DFT results

Calculations on P substituting for S in PdSeS (P3m1) (1 in 9) with HSE06+D3(BJ) yield a density of states within about 0.4 eV of the Fermi energy of 0.219 states/eV per atom.
Calculations on LaAu2ZnGa2 (P-3m1) with r²SCAN+D3(BJ)-ATM yield a density of states within about 0.2 eV of the Fermi energy of 0.429 states/eV per atom.
With r2SCAN, we obtain for H_i⁰ in LiCoSO4F (P-1) (32-atom cell) a max. displacement of host atoms of 0.920 angstrom.
With PBEsol, we obtain for Rb2LiSb (Cmcm) a strong-absorption onset (α = 10 μm⁻¹) of 1.802 eV, a R(589 nm) of 41.45 %, an index of refraction at 589 nm of 3.825, an imaginary refractive index (589 nm) of 1.689, an index of refraction at 193 nm of 0.980 and an imaginary refractive index (193 nm) of 1.001.
Calculations on v_V⁰ in BaV2F6 (P-31m) (27-atom cell) with r²SCAN+D3(BJ)-ATM (remark: not the ground state) yield a computed largest spacing between adjacent energy levels near the Fermi level of 2.220 eV and a computed occupied-unoccupied gap of 0.000 eV.
With r2SCAN, we obtain for In_Ag in AgCu8 (I4/mmm) (1 in 5) a substitution energy E_sub of -0.2 eV.
Calculations on Sr2TiTaO6 (Fm-3m) with LDA yield a density of states within about 0.4 eV of the Fermi energy of 0.200 states/eV per atom.
With vdW-DF2, we obtain for a PbSnO3(110) slab (C2/m) (12.7 Å film) (remark: doubtful: it includes the strain energy of another functional's geometry) a surface energy σ of 0.5 J m⁻².